amorphous aluminum silicon yttrium oxynitride (Al0.4Si0.3Y0.3O1.139N0.34) by DFT (r2SCAN) (remark: a learned potential made the glass) => dielectric constant κ (static) 10.4
Ni0.72La0.18P0.1 metallic glass by DFT (r2SCAN) (remark: a learned potential made the glass) => material density 7.827 g/cc, ⟨CN⟩ 11.1, average bond distance 2.710 Å, formation energy -0.331 eV atom⁻¹